When ThMnGe2 [Cmcm] is calculated with r2SCAN, the calculated density is 8.81 g/cc, the energy above the lowest-energy combination of other phases is 70 meV/atom, the cohesive energy (E_coh) is 4.79 eV atom⁻¹ and the Fermi-level density of states is 0.53 per eV per atom.

When MnBr3 (manganese tribromide) [P-31m, no. 162] is calculated with r2SCAN, the calculated density is 3.98 g/cc and the cohesive energy (E_coh) is 2.71 eV atom⁻¹.

When MgNiSn [Pnma, no. 62] is calculated with r2SCAN, the calculated density is 6.16 g/cc, the cohesive energy (E_coh) is 3.42 eV atom⁻¹ and the Fermi-level density of states is 0.33 per eV per atom.

When Be3B2O6 [R3, no. 146] is calculated with r2SCAN, the calculated density is 3.08 g/cc and the cohesive energy (E_coh) is 6.46 eV atom⁻¹.

We ran r2SCAN on Sr2SiO3(CO3) [P21, no. 4] and found that its calculated density is 3.72 g/cc, its energy above the lowest-energy combination of other phases is 68 meV/atom and its cohesive energy (E_coh) is 6.09 eV atom⁻¹.

We ran PBE on K3LiGeO4 [C2, no. 5] and found that its calculated density is 2.76 g/cc, its energy above the lowest-energy combination of other phases is -5 meV/atom and its cohesive energy (E_coh) is 4.01 eV atom⁻¹.

We ran r2SCAN on TiOsP [P-62m, no. 189] and found that its calculated density is 10.77 g/cc, its energy above the lowest-energy combination of other phases is 19 meV/atom, its cohesive energy (E_coh) is 6.31 eV atom⁻¹ and its Fermi-level density of states is 0.80 per eV per atom.

We ran r2SCAN on Lu2Sc3Cu5Ge5 [R3m, no. 160] and found that its calculated density is 7.56 g/cc, its energy above the lowest-energy combination of other phases is 25 meV/atom, its cohesive energy (E_coh) is 4.66 eV atom⁻¹ and its Fermi-level density of states is 0.13 per eV per atom.